clean RuAl(110) surface, C atom (bonded to O and Cr, and to 2 Ru and Al of the surface; one of 4 alike) of intact adsorbed Cr(CO)6, at a coverage of 1.00/nm² / r2SCAN on r2SCAN+rVV10 geometries (remark: at best metastable, as a reacted form is lower) / Q_Bader of C (ground state) 0.26 e / final-state Bader charge of C, including the core-hole charge -0.37 e / Bader electron gain ΔN of the adsorbate in response to core ionization (overestimates the transferred charge) 1.05
aqueous hydrolysis of the Si-N bond of Si(NHSiH3)2F-NHSiH3 (Si3N4 cluster model) assisted by ethylenediamine (EDA), microsolvated by 3 extra waters, 1 mol/L etchant, associative route / LC-ωPBE-D3(BJ)/SMD//B3LYP-D4 (remark: this method missed its lab check) / ΔG‡ of TS4 measured from the separated reactants at 25 °C (Si–N scission and H transfer) 14.6 kJ mol⁻¹ / Gibbs energy ΔG of the post-reactive complex relative to the reactants at infinite separation (25 °C) -15.0 kJ mol⁻¹
CH2C(N)CHO* dissociation to CH2C(N)CO* + H* at the (111) surface of copper / RPBE//rev-vdW-DF2 / intrinsic activation energy of the surface step, from the adsorbed reactant 1.48 eV
4H-SiC(0001), with one OH on each top Si atom, ordered monolayer of the silanetriol C8H20O3Si (O-H* + R-Si(OH)3 → O-Si(OH)2R* + H2O, R = octyl), 3.49 molecules per nm², 2 per cell / BEEF-vdW on rev-vdW-DF2 geometries (remark: this kind of calculation missed its lab check; on the hexagonally stacked one of this polytype's two terraces; such changes were mostly too negative; the silanes aren't cross-linked) / work function shift ΔΦ on coating (vacuum-level step, excluding band bending) 0.48 eV
diffusion of the interstitial H along the (211) twin boundary in C11b WSi2 / r2SCAN meta-GGA (remark: not checked against measurements) / energy of the defect at the boundary minus that of the same defect in bulk WSi2 -0.81 eV
aqueous conversion of [Sn(C3H4N2)(H2O)3]²⁺ (distorted seesaw, singlet, ligand bound by 1 ring N, protonated at ring N) to [Sn(C3H4N2)(H2O)4]²⁺ (square pyramidal, singlet, ligand bound by 1 ring N, protonated at ring N), balanced by liquid water; ligand, in any protonation state: imidazole / PBE0-D3(BJ)/SMD//B3LYP-D4 with no outer waters (remark: not checked against measurements) / standard free energy change ΔG° at 25 °C 10.8 kJ mol⁻¹
elemental silicon-I, Mn on a lattice site (Mn_Si), neutral defect with 3 unpaired electrons, concentration 1 × 10²⁰ cm⁻³, T = 300 K, RTA / PBEsol (partly with r2SCAN force constants) + T-matrix and Boltzmann transport (remark: the same calculation in r2SCAN missed its lab check; leaves out scattering by the defect's spin or reorientation; rough, as its electronic state depends on the k-points; rough, as an atom is too loosely held to be harmonic) / phonon frequency f_50 at 50% of the accumulated κph 4.6 THz / phonon mean free path (MFP) at which cumulative κ reaches 50% of the total 27 nm
one Au atom adsorbed on 6% biaxially tensile-strained free-standing pristine monolayer 1H-MoS2 / rev-vdW-DF2 on r2SCAN+rVV10 geometries (remark: not checked against measurements) / cross-layer diffusion barrier starting at the landing site 1.80 eV
gas-phase dissociative electron attachment e⁻ + TiEt → Ti⁻ + C2H5 / r2SCAN-D4//ωB97X-D3(BJ) (remark: not checked against measurements) / 0 K thermochemical threshold energy 1.68 eV
amorphous In-Ga-Zn oxide (In:Ga:Zn = 2:1:3), Zn atom (bonded to 4 O; 2.56 Å from the defect) at interstitial H (charge -1; as a hydroxyl; nearest metals Zn at 2.4 Å, Zn at 2.6 Å, In at 2.7 Å, In at 2.7 Å and Zn at 2.8 Å) / r2SCAN meta-GGA (remark: not checked against measurements; a learned potential made the glass; it may ionize in a larger cell; metals trap two of the electrons, and in HSE06 such forms are almost never as stable as charge +1; includes a lasting rearrangement of the glass; without the cell's charged background, about 0.2 eV higher per unit of positive charge; with the core hole its sign may differ) / initial-state ΔBE(Zn 1s) vs. the Zn mean in the defect-free film 0.52 eV / initial-state Zn 1s core-level binding energy shift relative to the same atom in the defect-free structure 0.20 eV
gas-phase dissociative ionization e⁻ + SiCl(NMe2)2 → SiCl(NMe2)⁺ + NMe2 + 2 e⁻ / PBE0-D3(BJ)//ωB97X-D3(BJ) (remark: not checked against measurements) / 0 K thermochemical threshold energy 10.42 eV
gas-phase dissociation SiMeBr2 → SiBr2 + CH3 / PBE0-D3(BJ)//ωB97X-D3(BJ) (remark: not checked against measurements) / BDE(0 K) 2.17 eV
a-Ta2O5 with an OH site density of 4.7 sites/nm², Mo(CO)6 adsorbed, cell footprint 1.27 nm² / HSE06-D3(BJ)//r2SCAN+rVV10 (remark: not checked against measurements; one patch of a glass that a learned potential made; the slab has a lower form) / ΔE_ads for the molecularly adsorbed state (negative = stable) -1.00 eV
MoBr2(ads) → MoBr(ads) + Br(ads) on Si-terminated tetragonal MoSi2(112) / harmonic transition-state theory on rev-vdW-DF2 (remark: this method missed its lab check on barriers) / log10 k_fwd (s⁻¹) at 200 °C 7.0 / log10 k_fwd (s⁻¹) at 300 °C 8.0 / log10 k_fwd (s⁻¹) at 400 °C 8.7 / log10(k_rev/s⁻¹) at 300 °C, per site at unit coverages 7.4
amorphous phase of In-Ga-Zn-O with 1:2:1 cation stoichiometry, O atom (bonded to 2 Ga and 1 Zn; to 2 Ga and 2 Zn without the defect; 3.03 Å from the defect) at an O vacancy (charge 0; the missing O was bonded to 1 In, 2 Ga and 1 Zn; nearest metals In at 1.4 Å, Ga at 1.8 Å, Zn at 2.5 Å, Ga at 2.5 Å and Ga at 3.5 Å) / LAK on r2SCAN geometries (remark: such values missed their lab check; a learned potential made the glass) / ¹⁷O C_Q 2.93 MHz
scission of surface-bound CH3CH into surface-bound CH3 and CH on the Al/Ir termination of IrAl(110) / harmonic transition-state theory on optB88-vdW//rev-vdW-DF2 (remark: the same calculation in rev-vdW-DF2 missed its lab check on barriers) / log10 k_fwd (s⁻¹) at 200 °C 0.2 / log10 k_fwd (s⁻¹) at 300 °C 2.5 / log10 k_fwd (s⁻¹) at 400 °C 4.1 / log10(k_rev/s⁻¹) at 300 °C, per site at unit coverages 3.6
isolated titanium atom on a free-standing hexagonal BN monolayer with a divacancy, saddle-point geometry for through-sheet diffusion / r2SCAN+rVV10 / absolute out-of-plane displacement from the sheet mid-plane 0.00 Å / Bader partial charge of titanium 1.49 e / μ_Ti (Hirshfeld) 1.31 μ_B / net spin magnetization 2 μ_B / shortest titanium–nitrogen distance 1.87 Å / shortest titanium–boron distance 2.24 Å
B2 rhodium aluminide (Pm-3m, cubic), J ⟂ [10-1] within the (111) surface plane, single crystal, Fuchs-Sondheimer-type diffuse surfaces with p = 0 / r2SCAN + a Boltzmann size-effect model (remark: not checked against measurements; its bulk resistivity comes from a calculation that missed its lab check) / ρ_film (5 nm, 295 K) 17.7 μΩ·cm / ρ_film (10 nm, 295 K) 11.8 μΩ·cm / ρ_film (20 nm, 295 K) 8.42 μΩ·cm
hydroxylated monoclinic ZrO2(001), with 7.5 bridging OH per nm², reaction O-H* + HfCp(NMe2)3 → O-Hf(C5H5)(NMe2)2* + HNMe2 (first ligand exchange), calculated in a cell of 1.07 square nanometers / HSE06-D3(BJ)//r2SCAN+rVV10 (remark: crowded by its periodic images) / calculated gap between the highest occupied and lowest unoccupied levels of the thin slab at the transition state (surface states included) 3.26 eV
amorphous phase of In-Ga-Zn-O with 1:1:2 cation stoichiometry, Ga atom (bonded to 5 O; 3.65 Å from the defect) at interstitial H (charge -1; as a hydroxyl; nearest metals Zn at 2.4 Å, Zn at 2.4 Å, Zn at 2.5 Å, Ga at 2.8 Å and In at 3.0 Å) / r2SCAN meta-GGA (remark: such values missed their lab check; a learned potential made the glass; it may ionize in a larger cell; metals trap two of the electrons, and in HSE06 such forms are almost never as stable as charge +1) / gallium-71 quadrupolar coupling C_Q -16.8 MHz / electric field gradient asymmetry parameter 0.85
initially bare (0001) surface of α-Al2O3 after O → 2 F exchange at 10.2 O sites per nm², simulation cell with a 1.37 nm² cross-section parallel to the surface / r2SCAN+rVV10 (remark: a rebuilt layer, which a real surface needn't reach) / total number of ruptured back bonds in the cell 1
Ru_3 supported on β-Si3N4 (10-10) with 4.5 NH2 per nm² and 4.5 NH per nm², lowest-energy geometry found, no chemical reaction with the support / GGA-PBEsol (remark: the same calculation in r2SCAN+rVV10 missed its lab check; may include a change of the surface itself; rests on an intact structure that is metastable against reacting with the surface) / −E_form per atom of the adsorbed cluster, relative to isolated adatoms (positive = stable) 1.07 eV / dissociation energy for loss of one atom as an isolated adatom 2.31 eV / ΔE per atom relative to bulk metal 3.84 eV / cohesive energy per atom of the adsorbed cluster, including its bonding to the surface, vs. free atoms (positive = bound) 3.93 eV
the aqueous half-reaction [MnF2(H2O)4]⁺ + e⁻ ⇌ [MnF2(H2O)4] / PBE0-D3(BJ)/SMD//B3LYP-D4 with no outer waters and a literature proton hydration energy (remark: the same calculation in ωB97M-V/SMD missed its lab check; the method's mean absolute error on like measurements is 0.38 V) / standard electrode potential relative to the standard hydrogen electrode (SHE) 0.63 V
bare (0001)-oriented cobalt surface, Mo atom (in Cl4Mo; bonded to 4 Cl, and to 5 Co of the surface) of reacted MoCl5 (split into Cl4Mo (on Co) and Cl (on Co)), at a coverage of 1.19/nm² / r2SCAN ΔSCF on r2SCAN+rVV10 geometries (remark: not checked against measurements; other products may be lower; about the mean of a spin-split line; less sure for a transition metal in a compound) / Mo 3d5/2 core-level shift vs. Mo bonded to 6 C in gaseous molybdenum hexacarbonyl (adsorbate-free surface work function added) -1.93 eV / initial-state part of the Mo 3d5/2 shift (relative to Mo bonded to 6 C in gaseous hexacarbonylmolybdenum, after adding the adsorbate-free surface's work function) 1.23 eV / final-state (screening) part of the Mo 3d5/2 shift (relative to Mo bonded to 6 C in gaseous hexacarbonylmolybdenum, after adding the adsorbate-free surface's work function) -3.16 eV
gas-phase dissociative ionization e⁻ + InMe2(NH2) → InMe(NH2) + CH3⁺ + 2 e⁻ / PBE0-D3(BJ)//ωB97X-D3(BJ) (remark: not checked against measurements) / 0 K thermochemical threshold energy 12.62 eV
BAs (boron monoarsenide) (F-43m, cubic), Sn substituting for As at the (111) coherent twin boundary, rotation-type twin, net charge -1, vs. the equivalent bulk site on whichever side of the polar fault is lower in energy / HSE06 on r2SCAN geometries (VASP) (remark: not checked against measurements; uncertain by about 0.005 eV from the potential step across the fault) / segregation energy in a hexagonally stacked layer 1.1 Å from the fault centre towards the cation face -0.085 eV / site energy E_site in cubic (ABC) stacking at a distance of 1.7 Å from the central plane of the fault in the anion-face direction -0.010 eV
wurtzite GaN (0001) slab model (space group P63mc, 2 cation layers, no substrate), 2×2 slab, F⁻ on the positive side and H⁺ on the negative side, each at a coverage of 3 per 35 Å² / r2SCAN on r2SCAN+rVV10 geometries (remark: not checked against measurements; rough, as the bare film leaves this phase) / reaction energy relative to the bare film per pair of charges added to the surfaces, with uptake of HF (negative if favorable) -1.896 eV
the reaction Ni(tmeda)Cl2* + Al* → Ni(tmeda)Cl* + AlCl* on Al/Ni-terminated NiAl(110), tmeda: tetramethylethylenediamine / optB88-vdW//rev-vdW-DF2 (remark: this method puts whole depositions too far uphill) / ΔEr (each adsorbed species calculated separately) -1.98 eV
C40 TaSi2(0001) / 7 atomic planes of N-terminated rock-salt TiN(111) / C40 TaSi2(0001) junction, bottom layer first, near-coincidence cell with 3, 7 and 3 surface unit cells, strain no more than 3%, twist angles between neighbouring crystals' close-packed directions θ1 = 17°, θ2 = 17° / GGA-PBEsol (remark: the same calculation in r2SCAN missed its lab check; an idealized interface) / adhesion work between TiN and the top TaSi2 3.40 J m⁻²
oxygen vacancy (V_O) close to the interface of arsenic-terminated In0.5Ga0.5As(001) with Al2O3, 3.6 Å into the amorphous Al2O3 from interface 1, the upper As-terminated (001) face of In0.5Ga0.5As against Al2O3, at a site bonded to 3 Al / HISS (remark: one site in one model; shallow levels aren't counted) / sole stable charge state within the In0.5Ga0.5As band gap 0.00 e
alpha-cristobalite SiO2 (101) surface carrying 4.9 × 10¹⁴ single silanols/cm², band of the torsion of OH bonded to Si (one mode per cell) at the reacting site after the step O-HfCl3* + N2H4 → O-HfCl2(NHNH2)* + HCl (earlier: HfCl4 binds at O-H and loses Cl as HCl), cell covering 1.6 square nanometres / rev-vdW-DF2 (remark: such values missed their lab check in r2SCAN+rVV10; the product may have lower forms) / harmonic normal-mode frequency 759 1/cm
gas-phase ion-pair formation e⁻ + Rh(acac)(C2H4) → Rh(acac)⁻ + C2H4⁺ + e⁻, acac: acetylacetonato / ωB97M-V//ωB97X-D3(BJ) (remark: not checked against measurements; a ground state's spin is unsure; spin-contaminated) / 0 K thermochemical threshold energy 11.44 eV